Simulation summary

r²SCAN predicts that YIr2Si2 [I4/mmm, No. 139] has a ρ of 10.73 g/cm^3, a decomposition energy (negative if stable) of -95 meV/atom, an atomisation energy per atom of 6.72 eV/atom and an electronic density of states at the Fermi level N(E_F) of 0.35 per eV per atom.
r²SCAN predicts that Ti2PdCu2 [Immm] (no spin) has a ρ of 7.81 g/cm^3, an atomisation energy per atom of 4.50 eV/atom and an electronic density of states at the Fermi level N(E_F) of 0.739 per eV per atom.
r²SCAN gives MgCdGe2As4 [I-4, No. 82] a ρ of 4.84 g/cm^3, a decomposition energy (negative if stable) of 3 meV/atom and an atomisation energy per atom of 3.01 eV/atom.
r²SCAN gives Zr2AlN MAX phase a ρ of 5.66 g/cm^3, a decomposition energy (negative if stable) of 58 meV/atom, an atomisation energy per atom of 6.14 eV/atom and an electronic density of states at the Fermi level N(E_F) of 0.37 per eV per atom.
r²SCAN gives MoAl4 [Cm, No. 8] a ρ of 4.29 g/cm^3, a decomposition energy (negative if stable) of 45 meV/atom, an atomisation energy per atom of 4.26 eV/atom and an electronic density of states at the Fermi level N(E_F) of 0.37 per eV per atom. Experimentally, it has a density of 4.287 g/cm³ (X-ray).
r²SCAN+rVV10 gives ZnGa2SiP4 [I-42m, No. 121] a ρ of 3.81 g/cm^3, a decomposition energy (negative if stable) of 1 meV/atom and an atomisation energy per atom of 3.80 eV/atom.
r²SCAN predicts that Cu7Si [P-6m2, No. 187] has a ρ of 8.54 g/cm^3, a decomposition energy (negative if stable) of 8 meV/atom, an atomisation energy per atom of 4.03 eV/atom and an electronic density of states at the Fermi level N(E_F) of 0.26 per eV per atom.
r²SCANh gives Mg7Hg8AlO16 [C2/m] a ρ of 8.27 g/cm^3 and a decomposition energy (negative if stable) of 62 meV/atom.
r²SCAN predicts that MnGa7(BF4)8 [P1, No. 1] has a ρ of 2.96 g/cm^3, a decomposition energy (negative if stable) of 61 meV/atom and an atomisation energy per atom of 4.72 eV/atom.
r²SCAN+rVV10 gives Y5Ge3 [P63/mcm, No. 193] a ρ of 5.52 g/cm^3, a decomposition energy (negative if stable) of -45 meV/atom, an atomisation energy per atom of 5.19 eV/atom and an electronic density of states at the Fermi level N(E_F) of 0.49 per eV per atom. In the lab, it shows a density of 5.4 g/cm³ (hexagonal).
r²SCAN predicts that orthorhombic BeSiN2 has a ρ of 3.24 g/cm^3 and an atomisation energy per atom of 5.91 eV/atom. When it is measured, the density is 3.24 g/cm³ (298 K, X-ray).
r²SCAN predicts that Y3C [Immm, No. 71] has a ρ of 4.44 g/cm^3, a decomposition energy (negative if stable) of 50 meV/atom, an atomisation energy per atom of 5.26 eV/atom and an electronic density of states at the Fermi level N(E_F) of 0.64 per eV per atom.